According to ωB97X-D3(BJ), the gas-phase reaction Al(CH3CH(CH3)O)(CH3)2 + Si(O)(OSiH3)3 → Al(CH3CH(CH2)O)(CH3)2 + Si(OH)(OSiH3)3 (second reactant: a molecular model of a non-bridging oxygen, which is an Si-O radical; surface modeled: silica) has an activation entropy at 298 K and 1 bar (from separated reactants, doublet path) of -260.9 J/(mol K) and a zero-point contribution to the activation enthalpy (from separated reactants, doublet path) of -9.6 kJ/mol.
At the r²SCAN+rVV10 on rescaled PBEsol geometries level, cleavage along a (0001) plane doped with Ag at Co sites in Co in P6$_{3}$/mmc (4.78 Ag per nm² or 1 per 4 primitive cells of the plane, neutral cell, cut between atomic planes 1.98 Å apart) (remark: not checked against measurements) shows a relaxed work of separation (both faces together) of 4.08 J/m².
At the rev-vdW-DF2//r²SCAN+rVV10 level, the reaction WF6 → WF5* + F* (opening one of the surface's Si-N bonds) on amorphous Si$_{3}$N$_{4}$, surface groups: 4.3 NH$_{2}$/nm² + 4.3 NH/nm² (1.16 nm² cell) (remark: r2SCAN+rVV10 missed its lab check on barriers; a higher saddle may lie on the way; an unconfirmed saddle; its edge-sharing tetrahedra may be unusually reactive; one patch of a glass that a learned potential made; the slab has a lower form) shows a transition-state energy (relative to the separated reactants) of -0.32 eV.
According to r²SCAN on r²SCAN+rVV10 geometries, a C atom (bonded to H and 2 O, and to O of the surface) of intact adsorbed HCOOH on clean MgO(100) (coverage 0.71 per nm²) (remark: at best metastable, as a reacted form is lower) has a Bader charge of C (ground state) of 1.55 e, a Bader charge of C (with the core hole, counting its charge) of 0.43 e and an adsorbate's gain of Bader electrons with the core hole (which overstates the charge transfer) of 0.56.
At the r2SCAN level, F at the Σ5 (210)[001] symmetric tilt grain boundary in fcc Cu (1.17 solute atoms per nm²) (remark: this method missed its lab check) shows a segregation energy from its most stable site in bulk Cu (negative if bound) (most stable site) of -1.12 eV.
According to HSE06-D3//r²SCAN+rVV10, SiH$_{4}$ adsorbed on hydroxylated monoclinic HfO$_{2}$($\bar{1}$11), with 2.3 terminal OH, 2.3 bridging OH and 2.3 H$_{2}$O per nm² (coverage 0.76 per nm², intact) (remark: not checked against measurements) has an adsorption energy (negative if bound) of -0.45 eV.
At the RPBE level, Ag self-diffusion in bulk fcc Ag (remark: the same calculation in r2SCAN missed its lab check) shows an activation energy including any defect formation of 1.18 eV.
At the rev-vdW-DF2 level, gaseous Ti(C9H18N2O)2 (C9H18N2O has SMILES CC1(C)C[N-]CCOCC[N-]C1) (from the crystal with space group P21/c, 4 formula units per primitive cell, hypothetical packing copied from the Zr analogue) shows a dipole moment of 2.24 D, a mean Ti-N bond length of 1.959 Å and a mean Ti-O bond length of 2.514 Å.